trigonal ZrNbMn4 (10-10) in P-3m1, thickness t = 12.5 Å; TASK; net magnetization 1.87 μB per atom
trigonal Mg2MnPd3 (10-10) in P-3m1, thickness t = 3.8 Å; DFT-PBEsol (remark: not the ground state); net magnetization 0.78 μB per atom